DFT results

| Compound | System | Method | Remark | Mean initial-state O 1s binding-energy shift (relative to the same atoms without the defect) [eV] |
|---|---|---|---|---|
| amorphous InGaZnO4 (cooled at 3 K/ps) | 13 non-hydroxyl O atoms (those within 4 Å of the defect) at interstitial H (charge +1; as a hydroxyl; nearest metals Zn at 2.5 Å, In at 2.6 Å, Ga at 2.9 Å, Zn at 2.9 Å and Zn at 3.1 Å) | r²SCAN | not checked against measurements; a learned potential made the glass; includes a lasting rearrangement of the glass; without the cell's charged background, about 0.2 eV higher per unit of positive charge | -0.01 |